At the RPBE ΔSCF on r²SCAN+rVV10 geometries level, an O atom (bonded to H and C, and to 2 Mo of the surface) of intact adsorbed EtOH on clean (110) surface of molybdenum (surface coverage 0.89 nm⁻²) (remark: not checked against measurements) shows a core-level O 1s binding-energy shift (relative to O bonded to H and C in gaseous EtOH, after adding the adsorbate-free surface's work function) of -0.54 eV.